AlH(CH$_{3}$)$_{2}$(ads) → Al(CH$_{3}$)$_{2}$(ads) + H(ads) over Cp-precovered (3.7 per nm²) Al/Ni-terminated NiAl(110), 1.64 nm² surface supercell
functional: r2SCAN+rVV10//rev-vdW-DF2
remark: the same calculation in rev-vdW-DF2 missed its lab check on clean surfaces' barriers; the layer rearranges into a higher form than its reference, and a lower one may exist; any barrier to entering the layer is left out
transition-state energy relative to the gas-phase reactant: -1.11 eV